Calculated properties

formula  symmetry  system  theory  result
AgClPSb  Amm2  at 3 GPa  DFT-LDA  volume 19.8 Å³ per atom
AsGaInSb  Pmm2  -  DFT (PBE)  volume 30.1 Å³ per atom
AlCl3  C2/m  -0.5% uniaxial strain along [010]  PBE+D3(BJ)  static dielectric constant 5.6
NiSiTa  F-43m  on the lattice of VNiSi  r2SCAN meta-GGA  density of states within about 0.2 eV of the Fermi level 0.620 states/eV per atom; mean Fermi velocity 4.394 10⁵ m/s; largest spin moment on one atom 0.000 μB